First-principles data

At the B2GP-PLYP-D3(BJ)//ωB97X-D3(BJ) level, the gas-phase dissociative ionization e⁻ + Ni(OH)(dmamp) → Ni(dmamp)⁺ + OH + 2 e⁻ (dmamp: 1-dimethylamino-2-methyl-2-propoxo) (remark: not checked against measurements) shows an Eth (thermochemical, 0 K) of 10.56 eV. At the DD-PBE0 on HSE06 geometries level, the magnesium–aluminum complex (Mg_{Ga}–Al_{Ga}) in β-gallium sesquioxide [C2/m] (charge +1, spin 1, on the Ga site with 6 O at a mean 2.00 Å and the Ga site with 6 O at a mean 2.00 Å, about C1 symmetry, nucleus: Al with 6 O at 1.88 to 2.00 Å, part of the defect, 4.9 Å from the atom with the most spin) shows an aluminum-27 nuclear quadrupole coupling eQV_zz/h of 4.75 MHz and a Voronoi spin population of the atom of -0.007 electrons. At the r²SCAN level, a Zn atom (bonded to 4 O; 3.85 Å from the defect) at an O vacancy (charge +2; the missing O was bonded to 2 Ga and 2 Zn; nearest metals Zn at 2.1 Å, Ga at 2.2 Å, Ga at 2.5 Å, Zn at 2.6 Å and Zn at 3.1 Å) in amorphous Ga-Zn mixed oxide with a molar Ga-to-Zn ratio of 1:2 (remark: such values missed their lab check; a learned potential made the glass; includes a lasting rearrangement of the glass) shows a ⁶⁷Zn quadrupolar coupling constant C_Q of 23.1 MHz and an electric field gradient asymmetry parameter of 0.75. At the HISS level, N on O's site in monoclinic ZrO2 [P21/c] (on the O site with 3 Zr neighbours at a mean 2.09 Å, net spin 1 μB at charge +4 and 0 μB at charge +3, in a metastable form at charge +4) (remark: it has rearranged away from the named sites; one charge is never the lowest (negative U); the spin is unsure; the host also self-traps holes; such barriers missed their lab check, and real ones can be far lower) shows a classical activation energy for hole capture at charge +3, from the CC diagram of 0.05 eV and a Marcus barrier height for hole trapping at the defect with charge +3 of 0.05 eV. At the HSE06 + transition-state theory with a kT/h prefactor level, a Ga dangling bond (backed by three N) near the interface of SiO2 on the polar faces of GaN (0.7 Å into the GaN from interface 1, the Ga face, (0001), of GaN against SiO2, total charge 0, reaction: among the atoms of Ga-F + H2O, a step that breaks Ga-F, Ga-O and Ga-O and forms Ga-O, Ga-O and Ga-F) (remark: one path at one site in one model; a more direct path may be much lower; not checked against measurements) shows a common logarithm of the forward rate per second at 125 °C of 10.0, a common logarithm of the forward rate per second at 400 °C of 11.4, a log10 of the reverse rate per second at 125 °C of -8.6 and a log10 of the reverse rate per second at 400 °C of 0.4. At the DD-RSH-CAM level, Er on Ga's site in GaAl3P4 [P-43m] (an ordered alloy) shows a d_min(Er–P), q = 0 of 2.62 Å and a Δr(Er) from the lattice site, q = 0 of 0.03 Å. According to r²SCAN, an O atom (bonded to 3 In and 1 Ga; 3.11 Å from the defect) at interstitial H (charge -1; as H on metal; nearest metals In at 2.0 Å, In at 2.0 Å, Ga at 3.0 Å, Ga at 3.2 Å and In at 3.5 Å) in amorphous In-Ga oxide (In:Ga = 2:1) (remark: such values missed their lab check; a learned potential made the glass; usually not the lowest form at this charge; includes a lasting rearrangement of the glass) has an oxygen-17 quadrupolar coupling C_Q of 3.00 MHz and an electric field gradient asymmetry parameter of 0.55. At the rev-vdW-DF2 level, the band of the torsion of OH bonded to Si (one mode per cell) at the reacting site after the step O-HfBr3* + NH3 → O-HfBr2(NH2)* + HBr (earlier: HfBr4 binds at O-H and loses Br as HBr) on α-cristobalite SiO2(101) with 4.9 single silanols per nm² (1.6 nm² cell) (remark: not checked against measurements; the product may have lower forms) shows an IR intensity per cell with the field normal to the surface of 0.0 km/mol. At the r²SCAN level, P at a vacancy trap on the N sublattice of cubic TiN (titanium(III) nitride) [Fm-3m] (P coordinated by 6 Ti) shows a P vibrational energy ħω (lowest of three modes, frozen host lattice) of 59 meV, a P vibrational energy ħω (middle of three modes, frozen host lattice) of 59 meV and a highest vibrational mode energy ħω of P (host atoms fixed) of 59 meV. According to PBEsol + non-self-consistent spin-orbit coupling on rescaled r²SCAN geometries, a freestanding 2.97 nm (111) film of cubic OsSi (osmium monosilicide) [Pm-3m] (35-atomic-layer slab, Si termination on both surfaces, 300 K, current ∥ [10-1]) (remark: not checked against measurements) has a ballistic conductance per unit width G/W of 10.4 G₀/nm, a ballistic conductance normalised to cross-sectional area of 0.272 ×10¹⁵ S/m², a ballistic conductance per unit area relative to bulk of 0.794 and a conductivity relative to bulk at the same constant relaxation time of 0.492. At the DD-PBE0 on HSE06 geometries level, the yttrium–magnesium complex (Y_{Al}–Mg_{Al}) in AlN (aluminium nitride) (charge +1, spin 1, about C1 symmetry, nucleus: Mg with 4 N at 1.96 to 2.11 Å, part of the defect, 2.1 Å from the atom with the most spin) (remark: the isotropic part lacks core polarization) shows an A_iso(²⁵Mg) of 3.65 MHz and a ²⁵Mg axial hyperfine parameter b (A∥ = a + 2b) of -1.32 MHz. At the harmonic transition-state theory on r²SCAN+rVV10//rev-vdW-DF2 level, *HCHO → *CH₂ + *O on Mo(110) predosed with chlorine to 8.9 atoms nm⁻² (simulation cell of 1.12 nm² in the surface plane) (remark: the same calculation in rev-vdW-DF2 missed its lab check on clean surfaces' barriers; the layer rearranges into a higher form than its reference, and a lower one may exist; any barrier to entering the layer is left out) shows a log₁₀ of the reaction probability per gas-surface collision at 300 °C, without blocking by the layer of -1.6. According to transition-state theory on ωB97M-V//r²SCAN+rVV10 with a CCSD(T) cluster correction, the ligand transfer F* + SiCl3(CH3) → Cl* + SiFCl2(CH3), which hands Cl to a top Si atom (originally bonded to 3 N and 1 F) on β-Si3N4(0001) with 6.0 F and 6.0 NH per nm² (1.50 nm² cell) (remark: r2SCAN+rVV10 missed its lab check on barriers) has a log10 of the pseudo-first-order rate constant in s⁻¹ per free site, from the gas at 1 Torr and 150 °C of -24.8, a log10 of the pseudo-first-order rate constant in s⁻¹ per free site, from the gas at 1 Torr and 250 °C of -20.0, a log10 of the pseudo-first-order rate constant in s⁻¹ per free site, from the gas at 1 Torr and 350 °C of -16.7, a log10 of the rate constant (s⁻¹) from the adsorbed state at 150 °C of -18.0, a log10 of the rate constant (s⁻¹) from the adsorbed state at 250 °C of -12.4 and a log10 of the rate constant (s⁻¹) from the adsorbed state at 350 °C of -8.6. According to GGA-PBEsol, Pca2₁ Hf₀.₂₅Zr₀.₇₅O₂ with 6.25% Ca on cation sites, compensated by vacancies on 3.12% of O sites (zero external stress, single Zr₂₃Hf₇Ca₂O₆₂ SQS cell, concerted ferroelectric switching by O migration across the cation layers via Pbcm) (remark: not checked against measurements) has a ΔEsw (switching barrier) of 134.9 meV per formula unit, a ΔE between final and initial polarization states, E_final − E_initial, with dopants kept on their original sites of 0.1 meV per formula unit and a c-axis spontaneous polarization, half the polarization change on switching of 63.7 μC cm⁻². According to HSE06 on r²SCAN geometries, an O atom (bonded to 3 Ga; 3.20 Å from the defect) at interstitial H (charge -1; as H on metal; nearest metals Ga at 1.6 Å, Ga at 2.3 Å, Ga at 2.4 Å, Ga at 2.9 Å and In at 3.2 Å) in amorphous In-Ga oxide (In:Ga = 1:5) (remark: such values missed their lab check; a learned potential made the glass; usually not the lowest form at this charge) has an oxygen-17 quadrupolar coupling C_Q of 4.10 MHz. According to harmonic transition-state theory on RPBE//rev-vdW-DF2, the decomposition of surface-bound AlF₂ to surface-bound AlF and fluorine adatom on Rh(100) has a log10 of the forward rate constant in s⁻¹ at 200 °C of 3.1, a log10 of the forward rate constant in s⁻¹ at 300 °C of 4.7, a log10 of the forward rate constant in s⁻¹ at 400 °C of 5.8 and a log10 kb (s⁻¹ per site, unit coverages) at 300 °C of 10.0. At the HSE level, the vacancy–carbon complex (V_{O}–C_{O}) in C-type yttrium sesquioxide (at the lowest point of the migration energy curve) (remark: a rival form or path lies close; not checked against measurements) shows a V_rel (q = -2, EF = VBM) of 11.7 Å^3 and a defect relaxation volume in charge state -2 at EF = E_CBM of 2.4 Å^3. At the r²SCAN+rVV10 level, one triplet O2 molecule in amorphous Si₄₀O₇₀ (SiOₓ, x = 1.75) (guest stationary in the most stable position of one cell, its centre 3.26 Å from the nearest atom of the empty glass, nearest guest–host pair O–O at 3.21 Å) (remark: the glass is a bond-switching model; the search can miss sites where the gas takes an electron or reacts) shows a total Bader charge of the molecule of -0.01 e, an integrated spin density on the molecule divided by the free-molecule value of 0.99, a molecular bond length of 1.225 Å, a max. glass-atom displacement of 0.02 Å and a glass deformation energy E_def of 0.00 eV. According to r²SCAN+rVV10, the ligand transfer F* + Zn(CH3)2 → CH3* + ZnF(CH3), which hands CH3 to a top Al atom (originally bonded to 2 O and 2 F) on amorphous Al₂O₃ with 7.2 F/nm² (lateral cell area of 1.11 nm²) (remark: not checked against measurements; one patch of a glass that a learned potential made; the surface is metastable, as it has a lower form) has a reactant adsorption energy before reaction (negative means binding) of -0.63 eV, a ΔEr from isolated reactants to desorbed products of 0.73 eV, an energy of the adsorbed products relative to the separated reactants, before desorption of -1.05 eV and an E_des(product) of 1.78 eV. At the PBEsol on r²SCAN geometries level, zinc replacing carbon in hexagonal V₂AlC (vanadium aluminium carbide) [P6₃/mmc] (remark: not checked against measurements) shows a dissolution energy of Zn with bulk Zn and diamond as reference states of 5.86 eV. According to r²SCAN, a Zn atom (bonded to 4 O; 2.98 Å from the defect) at an O vacancy holding one H (charge -1; as H on metal; the missing O was bonded to 2 In and 2 Zn; nearest metals Zn at 1.9 Å, In at 1.9 Å, Zn at 2.4 Å, In at 2.6 Å and Zn at 3.0 Å) in amorphous In-Zn mixed oxide with a molar In-to-Zn ratio of 1:2 (remark: such values missed their lab check; a learned potential made the glass; it may ionize in a larger cell; metals trap two of the electrons, and in HSE06 such forms are almost never as stable as charge +1) has a ⁶⁷Zn quadrupolar coupling constant C_Q of 18.1 MHz and an electric field gradient asymmetry parameter of 0.88. At the DFT-LDA level, a bilayer of GaSe-type Ga2SSe (S-Ga-Ga-Se from the bottom) on SnS2 in AbC BaaB stacking (stacking written from the bottom layer up, anion sites capitalized, lattice mismatch fully accommodated by strain) (remark: not checked against measurements) shows an energy of the valence band top measured from the vacuum level above of -5.970 eV and an E_CBM w.r.t. the vacuum above the top surface of -5.228 eV. At the HSE06 + one-dimensional multiphonon theory level, Au on Ge's site in rutile GeO2 [P42/mnm] (net spin 0 μB at charge +1 and 1 μB at charge 0, in a metastable form at charge 0) (remark: the carrier changes its orbital on the way; other routes probably dominate; such values missed their lab check badly, and real capture can be far faster) shows a hole trapping cross-section at 300 K, direct multiphonon mechanism, trap charge 0 before capture of 7.4e-24 cm², a hole trapping cross-section at 150 K, direct multiphonon mechanism, trap charge 0 before capture of 6.7e-24 cm², a hole trapping cross-section at 450 K, direct multiphonon mechanism, trap charge 0 before capture of 1.1e-23 cm², a Cp (300 K, direct multiphonon capture, defect charge q = 0 before capture) of 7.6e-17 cm³/s and an Ea(σp) near 300 K, q = 0 before capture of 0.02 eV. According to LAK with a full core hole on r²SCAN geometries, an O atom (neighbours Zn at 1.90 Å (which has 3 O), Zn at 1.97 Å (4 O), Zn at 2.02 Å (4 O), Zn at 2.05 Å (4 O); 2.74 Å from the defect) at an O vacancy (charge +2; the missing O was bonded to 1 Ga and 3 Zn; nearest metals Zn at 2.3 Å, Zn at 2.5 Å, Zn at 2.6 Å, Ga at 2.8 Å and Zn at 3.2 Å) in a-InGaZnO (In:Ga:Zn = 1:3:6) (remark: such values missed their lab check; a learned potential made the glass; includes a lasting rearrangement of the glass) has a shift in the O K-edge absorption threshold with respect to the same atom without the defect of 0.08 eV and an O K-edge absorption centroid shift relative to the same atom without the defect of -0.09 eV. According to RPBE, an isolated Co adatom on 2 ML of pseudomorphic Ni on Ru(0001) (remark: the same calculation in r2SCAN+rVV10 missed its lab check on metal adatoms; it's partly embedded in the top layer; the added element's arrangement is assumed) has an energy of adsorption from the free atom (negative for stable adsorption) of -3.697 eV. According to HSE, the platinum–nitrogen complex (Pt_{Si}–N_{Si}) in Si (elemental silicon) (ground-state configuration in each charge state) has a V_rel (q = +1, EF = VBM) of -28.1 Å^3, a defect relaxation volume in charge state +1 at EF = E_CBM of -30.9 Å^3, a linear strain dependence of the formation energy under in-plane biaxial tension on (001), defect charge +1, Fermi level pinned at the valence band edge of 216 meV/%, a strain derivative of the defect formation energy for uniaxial stress along [110] (tensile strain positive), charge state +1, EF at the VBM, minimum over defect orientations of 21 meV/% and a strain coefficient of the formation energy (tension positive) for uniaxial loading along [110] with free lateral relaxation, most positive over orientations, charge +1, Fermi level at EV of 181 meV/%. According to PBEsol on rescaled r²SCAN geometries, Sᵢ diffusion in tetragonal Al₃Ru₂ [I4/mmm] (remark: not checked against measurements) has a classical (001) in-plane migration barrier (no ZPE) of 2.23 eV and a ZPE-corrected (001) in-plane migration barrier (ZPE from r2SCAN) of 2.22 eV. According to LAK on r²SCAN+rVV10 geometries, Nb-doped HfS₂ (P3̅m1), 2.08% Nb_Hf, 3.1×10²⁰ cm⁻³ (bulk layered crystal, periodic array of neutral dopants, at the undoped r2SCAN+rVV10 lattice, site symmetry 2/m, no spin-orbit coupling) (remark: not checked against measurements; another form is close in energy, and other methods may prefer it) has a dopant-induced VB edge shift (host-core reference) of -0.002 eV, a fraction of spectral weight preserved at the valence band edge of 100 %, a niobium character of the valence band edge of 0.0 %, an exchange splitting of the valence band maximum (minority minus majority spin) of 0.001 eV, a CBM energy of the doped crystal relative to the pristine CBM, after alignment at the host cores of -0.016 eV and a spectral weight retained by the conduction band edge of 67 %. According to binary-encounter-Bethe (BEB) theory on G0W0 levels//ωB97X-D3(BJ), gaseous BCl(OH)2 (name: chlorodihydroxyborane) (remark: this method missed its lab check) has a total electron-impact ionization cross section at the peak of 8.56 Å². According to GGA-PBEsol, intergranular diffusion of Cl in fcc Ir along the (321)[-111] symmetric tilt CSL boundary (Σ7) (remark: the same calculation in r2SCAN missed its lab check) has an energy of substitutional Cl relative to the lowest-energy Cl configuration there of 0.00 eV and an energy of the Cl–vacancy pair on the Ir lattice sites above the Cl ground-state configuration there of 0.24 eV. At the r²SCAN level, an O atom (bonded to 1 Ga and 2 Zn; 3.88 Å from the defect) at interstitial H (charge -1; as a hydroxyl; nearest metals Zn at 2.4 Å, In at 2.4 Å, Zn at 2.4 Å, In at 2.5 Å and Zn at 2.9 Å) in a-InGaZnO (In:Ga:Zn = 5:1:6) (remark: such values missed their lab check; a learned potential made the glass; the structure isn't a minimum in HSE06; it may ionize in a larger cell; metals trap two of the electrons, and in HSE06 such forms are almost never as stable as charge +1) shows an oxygen-17 quadrupolar coupling C_Q of 5.54 MHz and an electric field gradient asymmetry parameter of 0.32. At the r²SCAN level, the 14 O atoms (those within 4 Å of the defect) at an O vacancy (charge +2; the missing O was bonded to 2 Ga and 1 Zn; nearest metals Ga at 1.9 Å, Zn at 2.1 Å, Ga at 2.6 Å, Ga at 3.4 Å and Ga at 3.4 Å) in amorphous In-Ga-Zn oxide (In:Ga:Zn = 1:4:1) (remark: not checked against measurements; a learned potential made the glass; includes a lasting rearrangement of the glass; without the cell's charged background, about 0.2 eV higher per unit of positive charge) shows an average defect-induced change in the initial-state O 1s binding energy of the same atoms of 0.12 eV.